DFT results

CaZnGa (space group P-6m2) by r2SCAN => calculated band gap 0.0 eV
IrAsTe (space group P213) by r2SCAN => formation energy -0.5 eV/atom
RbLiS (space group P4/nmm) by the Bethe-Salpeter equation (on r2SCAN's bands) => binding energy of the lowest singlet exciton by the Bethe-Salpeter equation 0.388 eV, height of the first bright exciton above the lowest singlet 0.000 meV, total oscillator strength of the first bright exciton 2.06 per nm³, best-polarised oscillator strength of the first bright exciton 3.1 per nm³, height of the lowest singlet exciton above the lowest triplet 43.6 meV
ScMgCuAsP (space group P3m1) by r2SCAN => density 4.38 g/cm³, cohesive energy 4.07 eV/atom
Na2TlSb (space group Fm-3m) by HSE06 => volume 27 Å³/atom
KCaI3 (space group Cmcm) by r2SCAN+rVV10 => hole mass in the heaviest direction 1.91 mₑ, holes' distance to the next band at their edge 0.05 eV, electrons' least distance to the next band, among the states near their edge 0.11 eV, holes' least distance to the next band, among the states near their edge 0.00 eV, distance from the electrons' edge to the other spin's 0.00 eV, distance from the holes' edge to the other spin's 0.00 eV
SrSn2P2 (space group R-3m) by r2SCAN => volume 26 Å³/atom
LiSb2O3I (space group P321) by HSE06 => calculated least direct gap 3.72 eV